Calculated properties

Within DFT-r2SCAN, TaRuRh2 (#123) is found to have a net magnetic moment of 0.00 μB/atom.
NBrCl2 (#25) was studied in r2SCAN+D4, where its net magnetic moment equals 0.00 μB/atom.
Within DFT-r2SCAN, LiZnGa (#164) is found to have a net magnetic moment of 0.00 μB/atom.
Within DFT-r2SCAN, LaAlN2 (P4/nmm) is found to have a net magnetic moment of 0.00 μB/atom.